Computed values

According to CCSD(T)//ωB97X-D3(BJ), the gas-phase electron–MoHF₂ collision process yielding the MoHF⁺ fragment ion, a neutral F atom and 2 free electrons (remark: not checked against measurements) has a thermochemical reaction threshold ΔE(0 K) of 13.96 eV.